Calculated properties

perovskite SrZrO3 with 2 substitutional In_Zr and 1 V_O in 8 formula units, most stable of the arrangements considered, mechanically free, symmetry Pm, pseudocubic a, b, c from shortest to longest by r2SCAN+rVV10 (remark: not checked against measurements; includes local shifts around the defects) -> mean polar displacement Δ_Zr along a 0.000 Å, mean polar displacement Δ_Zr along b 0.023 Å, mean polar off-centring of zirconium along the c axis 0.022 Å, P_ion (formal charges) 2.8 μC cm⁻²
perovskite cell of 8 SrZrO3 units with co-substitution of 1 Zr by Mg and 2 Sr by La, zero-stress geometry in P1, lowest-energy atomic arrangement found, axes chosen so that a_pc ≤ b_pc ≤ c_pc by PBEsol (remark: not checked against measurements; includes local shifts around the defects) -> mean polar displacement Δ_Zr along a 0.001 Å, mean polar displacement Δ_Zr along b 0.010 Å, mean polar off-centring of zirconium along the c axis 0.011 Å